DFT results

Compound	System	Method	Lowest Wiberg bond order from Re to Cl	Highest Wiberg bond order from Re to Cl	Lowest Wiberg bond order from Re to oxo	Highest Wiberg bond order from Re to oxo	Wiberg bond order from Re to hydroxide	Wiberg bond order from Re to water
aqueous [ReO2Cl2(OH)(H2O)]	distorted octahedral, singlet	ωB97M-V/SMD//B3LYP-D4 with no outer waters	0.49	0.68	1.71	1.75	0.83	0.20